DFT results

crystal, symmetry, case, functional, local p-channel spin population (PAW-sphere projection) [electrons]
monoclinic HfO₂, "P2₁/c, #14", "(Ta_Hf + Y_Hf) complex, charge +1, spin 1/2, about C1 symmetry, nucleus: O with 3 Hf at 2.06 to 2.17 Å, 2.6 Å from the atom with the most spin", DFT-HSE06, 0.089